Compound, Symmetry, Case, Theory, Remark, Result
"NH2/NH-terminated β-Si3N4(0001) (6.0 NH2 nm⁻², 6.0 NH nm⁻²)", -, "band of the C-C stretch of CH bonded to two C and Ru (the lower in wavenumber of 2 such; one mode per cell) at the reacting site after the step N-H* + RuCp2 → N-Ru(C5H5)* + CpH, 1.5 nm² per periodic cell", r2SCAN+rVV10, such values missed their lab check in r2SCAN+rVV10; the product may have lower forms, vibrational frequency in the harmonic approximation 1117 cm-1; ω_harm (D in place of H) 1058 cm-1
α-cristobalite SiO2(101) with 4.9 single silanols per nm², -, "band of the Si-O stretch of OH bonded to Ga and Si (mixed with the Si-O stretch of OH bonded to Hf and Si; one mode per cell) at the reacting site after the step Ga-O-H* + HfCl4 → Ga-O-HfCl3* + HCl (earlier: GaMe3 binds at O-H and loses Me as CH4, then H2O replaces the grafted group's Me with OH, releasing CH4 (twice)), 1.6 nm² cell", r2SCAN+rVV10, such values missed their lab check in r2SCAN+rVV10; the product may have lower forms, vibrational frequency in the harmonic approximation 819 cm-1
clean Ir(111) surface, -, "band of the in-plane vibration of H bonded to three Ir (the lower in wavenumber of 2 such; one mode per cell) at the reacting site before the step OMe* + H* → MeOH (earlier: MeOH dissociates at a bond to H), 1.0 nm² per periodic cell", rev-vdW-DF2, such values missed their lab check in r2SCAN+rVV10, vibrational frequency in the harmonic approximation 585 cm-1
baddeleyite (zirconium dioxide), -, "point defect Mg_Zr, charge 0, C1 symmetry, local vibrational mode: the only one, mainly a stretch of O-O", RPBE at r2SCAN's lattice, "its lab check passed, but had no case like this", vibrational frequency in the harmonic approximation 829 cm-1
hydroxylated (0001) surface of α-Al2O3 at a bridging OH coverage of 15.3 nm⁻², -, "band of the bend of OH bonded to two Al (mixed with the Al-O stretch of OH bonded to two Al; the 3rd highest in wavenumber of 3 such; one mode per cell) at the reacting site after the step Ru(chd)(CO)3 → Ru(chd)(CO)2* + CO (chd = 1,3-cyclohexadiene), 1.4 nm² per periodic cell", r2SCAN+rVV10, "such values missed their lab check in r2SCAN+rVV10; the product may have lower forms; less sure, as it couples to atoms that were held", vibrational frequency in the harmonic approximation 662 cm-1
HZO, Pc, "nearest-neighbor H_i–H_i pair, polar orthorhombic phase, Hf and Zr in alternate (001) planes, charge -2, C1 symmetry, local vibrational mode: the highest of 6", RPBE at r2SCAN's lattice, -, vibrational wavenumber in the harmonic approximation using a cell with 96 sites and a single k point 1656 cm-1
a-InGaZnO4 surface at a coverage of 6.9 OH/nm², -, "band of the bend of OH bonded to Ga and W (the higher in wavenumber of 2 such; one mode per cell) at the reacting site after the step O-H* + WF6 → O-WF5* + HF, 1.2 nm² per periodic cell", rev-vdW-DF2, "such values missed their lab check in r2SCAN+rVV10; one small patch, and a learned potential made the glass; the product may have lower forms", vibrational frequency in the harmonic approximation 917 cm-1
bare Mo(110), -, "band of the symmetric Mo-O stretch of OH bonded to three Mo (one mode per cell) at the reacting site after the step H2O → OH* + H* (H2O dissociates at a bond to H), 1.1 nm² cell", r2SCAN+rVV10, such values missed their lab check in r2SCAN+rVV10; the product may have lower forms, vibrational frequency in the harmonic approximation 451 cm-1; ω_harm (D in place of H) 443 cm-1
zincblende indium phosphide, -, "nearest-neighbor N_P–H_i pair, charge 0, C3v symmetry, local vibrational mode: the 4th highest of 4", r2SCAN, may lie within the host's longitudinal optical band, vibrational frequency in the harmonic approximation 361 cm-1; harmonic wavenumber with deuterium substituted for the hydrogen atom of the defect 355 cm-1; ν̃_harm (¹⁴N → ¹⁵N at the defect's N) 355 cm-1
clean Ru(0001) surface, -, "gain peak (mostly the scissor of CH2 bonded to three Ru) in the infrared difference spectrum (after less before, reacting groups only, field normal to the surface, 20 cm-1 line width) of the step Me* → CH2* + H* (earlier: Me is adsorbed alone), 1.0 nm² per periodic cell", r2SCAN+rVV10, such values missed their lab check in r2SCAN+rVV10; the product may have lower forms, vibrational frequency in the harmonic approximation 1569 cm-1
wurtzite gallium nitride, P63mc, "nearest-neighbor B_Ga–Ca_Ga pair, charge -1, Cs symmetry, local vibrational mode: the 2nd highest of 8 found about its light atoms", HSE06 at r2SCAN's lattice, the structure may be metastable in r2SCAN, vibrational frequency in the harmonic approximation 915 cm-1
rocksalt magnesium oxide, -, "nearest-neighbor B_Mg–Na_Mg pair, charge -1, Cs symmetry, local vibrational mode: the 2nd highest of 3", r2SCAN, "its lab check passed, but had no case like this", vibrational frequency in the harmonic approximation 772 cm-1; ω_harm (defect B: ¹¹B → ¹⁰B) 797 cm-1